Calculated properties

CsMnMo2O8 (C2/m) by r²SCAN+U => mean net atomic charge of Cs from Bader analysis 0.92 e, mean net atomic charge of Mn from Bader analysis 1.95 e, mean net atomic charge of Mo from Bader analysis 2.75 e, mean net atomic charge of O from Bader analysis -1.05 e
GeIr2SiSr (P4/nmm) by DFT-r2SCAN => Si 3p electron count per atom (filled states) 2.9, silicon 3p band centre (filled states only, Fermi level at zero) -4.23 eV